1. m-HfO2 (-111) slab in vacuum (P21/c, 6 cation layers), 2×1 cell, bare, doped with 2 Al for Hf and 1 O vacancy per 87 Å² cell, dopants in the second cation layer: one-shot HSE06 on r2SCAN+rVV10 orbitals and geometries (remark: the same calculation in r2SCAN+rVV10 missed its lab check) E_seg (referenced to the film center, negative if favorable) -0.176 eV per Al